## ZrTiSi2 in Pmc21, +1% uniaxial strain along [001]
DFT (r2SCAN) results
DOS near E_F (about ±0.2 eV): 0.279 states/eV per atom
strain energy per atom: 0.875 meV atom⁻¹
uniaxial stress (+ tensile, − compressive): 1.752 GPa

## HfSTe in P3m1, trigonal
AM05 results
DOS near E_F (about ±0.2 eV): 0.227 states/eV per atom
avg. Fermi velocity v_F: 3.945 10⁵ m/s

## ZnMg3 in P63/mmc, on the lattice of ZnPb3
DFT (r2SCAN) results
DOS near E_F (about ±0.2 eV): 0.465 states/eV per atom

## Hf2NbMoC4 in R3m
rev-vdW-DF2 results
DOS near E_F (about ±0.2 eV): 0.327 states/eV per atom

## TiMoN₂ in P4/mmm, tetragonal, with the lattice vectors of TiNbN₂
DFT-PBEsol results
DOS near E_F (about ±0.2 eV): 0.620 states/eV per atom

## Nb₃Se₄, freestanding sheet, with the lattice vectors of Bi₃Se₄
rSCAN results
DOS near E_F (about ±0.2 eV): 0.918 states/eV per atom

## ordered W₀.₅Mo₀.₅N in P6₃/mmc, hexagonal
DFT (LDA) results
DOS near E_F (about ±0.2 eV): 0.362 states/eV per atom

## PtCu₆ in R-3m, rhombohedral, at 2.5 gigapascals
WC results
DOS near E_F (about ±0.2 eV): 0.329 states/eV per atom